hybrid DFT (HSE06) run on CsCdHgGaSe4 [No. 5] finished: computed band gap E_g = 2.11 eV
r2SCAN+rVV10 run on SnSTe [No. 12] finished: lowest optical phonon frequency at Γ (imaginary shown as negative) = 60.47 cm^-1
PBEsol+DMFT run on WMo2C3 [Amm2] finished: computed band gap E_g = 0.00 eV
hybrid DFT (HSE06) run on La2Ru2GeSi [No. 99], external pressure of 4 GPa finished: atomic volume = 20.7 Å³ per atom
r2SCAN-L run on ZrTiRh [P4/nmm] finished: average DOS within approximately ±0.2 eV of the Fermi level = 0.700 states/eV per atom
SevenNet-l3i5 (machine-learned potential) run on KLi2Sb [No. 225] finished: formation energy = -0.50 eV per atom
DFT-LDA run on lanthanum sulfofluoride (LaSF) [No. 129] finished: formation energy = -3.33 eV per atom
DFT (PBEsol) run on AlPS2Se2 [No. 1] finished: static refractive index n(0) averaged over directions = 2.517
r2SCAN+D3(BJ) run on TiSn3Se8 [No. 10], uniaxial [100] strain of +3.6% finished: lowest optical phonon frequency at Γ (imaginary shown as negative) = -83.99 cm^-1
r2SCAN+rVV10 run on La3FeGe [P4mm] finished: formation energy = -0.22 eV per atom
DFT (r2SCAN) run on TiReSi [No. 189] finished: computed band gap E_g = 0.00 eV
hybrid DFT (HSE06) run on NbPd2 [No. 139] (remark: doubtful: it includes the strain energy of another functional's geometry) finished: formation energy = -0.52 eV per atom